At the PBEsol level, Nb3Mo3C4 (P4mm) (at 2.5 GPa) shows a volume of 11.9 A^3/atom. At the PBE level, W₃TaSe₆Te₂ (Pmm2) (remark: doubtful: it includes the strain energy of another functional's geometry) shows a ΔHf of -0.43 eV atom⁻¹.